fluorinated α-Al<sub>2</sub>O<sub>3</sub>(0001) with 15.3 F/nm², reaction Al* + F* + HNMe2(g) → Al(NMe2)* + HF(g) at a top Al atom (originally bonded to 3 O and 3 F), 1.37 nm² slab cell / HSE06-D3(BJ)//r2SCAN+rVV10 (remark: not checked against measurements) / reaction energy of the ligand's uptake 1.82 eV
(100)-oriented β-ZrF<sub>4</sub> surface, reaction ZrBr3* + F* + SiBr4(g) → ZrBr4* + SiFBr3(g) at a top Zr atom (originally bonded to 6 F), 1.54 nm² slab cell / HSE06-D3(BJ)//r2SCAN+rVV10 (remark: not checked against measurements; a state may be metastable) / reaction energy of the ligand's uptake 0.43 eV
amorphous HfO2 with 6.7 F per nm², reaction HfH* + F* + H2(g) → HfH2* + HF(g) at a top Hf atom (originally bonded to 5 F and 1 O), 1.19 nm² cell / HSE06-D3(BJ)//r2SCAN+rVV10 (remark: not checked against measurements; one patch of a glass that a learned potential made; the surface is metastable, as it has a lower form) / reaction energy of the ligand's uptake 1.84 eV
YF<sub>3</sub> (010), reaction Y(CH3)* + F* + CH4(g) → Y(CH3)2* + HF(g) at a top Y atom (originally bonded to 8 F), 1.66 nm² slab cell / rev-vdW-DF2//r2SCAN+rVV10 (remark: not checked against measurements) / reaction energy of the ligand's uptake 2.93 eV
amorphous AlF<sub>3</sub>, reaction Al* + F* + Hacac(g) → Al(acac)* + HF(g) at a top Al atom (originally bonded to 5 F), 1.39 nm² slab cell / rev-vdW-DF2//r2SCAN+rVV10 (remark: not checked against measurements; one site of one small amorphous model) / reaction energy of the ligand's uptake -0.38 eV
fivefold-coordinated site on ScF<sub>3</sub>(100), reaction ScCl2* + F* + HCl(g) → ScCl3* + HF(g) at a top Sc atom (originally bonded to 5 F), 1.62 nm² slab cell / r2SCAN+rVV10 (remark: not checked against measurements; a state may be metastable) / reaction energy of the ligand's uptake 0.30 eV
clean (110) facet of rutile-structured SnO<sub>2</sub>, reaction Sn* + Htfac(g) → Sn(tfac)* + H* (on O) (tfac = trifluoroacetylacetonate) at a top Sn atom (originally bonded to 5 O), 1.29 nm² slab cell / RPBE//r2SCAN+rVV10 (remark: not checked against measurements; sensitive to the slab's thickness) / reaction energy of the ligand's uptake -0.94 eV
fluorinated wz-ZnO(10-10), 11.9 F nm⁻², reaction Zn* + DME(g) → Zn(DME)* (DME = 1,2-dimethoxyethane) at a top Zn atom (originally bonded to 4 F and 1 O), 1.34 nm² slab cell / ωB97M-V//r2SCAN+rVV10 (remark: not checked against measurements; the surface is metastable, as it has a lower form) / reaction energy of the ligand's uptake -1.39 eV
bare (-111) surface of monoclinic ZrO<sub>2</sub>, reaction Zr* + HCOOH(g) → Zr(HCOO)* + H* (on O) at a top Zr atom (originally bonded to 6 O), 1.33 nm² slab cell / rev-vdW-DF2//r2SCAN+rVV10 (remark: not checked against measurements) / reaction energy of the ligand's uptake -2.41 eV
fivefold-coordinated site on GaF<sub>3</sub>(01-12), reaction Ga(acac)2* + F* + Hacac(g) → Ga(acac)3* + HF(g) at a top Ga atom (originally bonded to 5 F), 2.01 nm² slab cell / rev-vdW-DF2//r2SCAN+rVV10 (remark: not checked against measurements; a state may be metastable) / reaction energy of the ligand's uptake 0.93 eV
CoCl2(10-14), reaction Co* + Cl* + Hacac(g) → Co(acac)* + HCl(g) at a top Co atom (originally bonded to 5 Cl), 1.49 nm² cell / HSE06-D3(BJ)//r2SCAN+rVV10 (remark: not checked against measurements) / reaction energy of the ligand's uptake 0.31 eV
BaF<sub>2</sub> (111), reaction Ba* + F* + Sn(acac)2(g) → Ba(acac)* + SnF(acac)(g) at a top Ba atom (originally bonded to 7 F), 1.48 nm² slab cell / RPBE//r2SCAN+rVV10 (remark: not checked against measurements) / reaction energy of the ligand's uptake 0.47 eV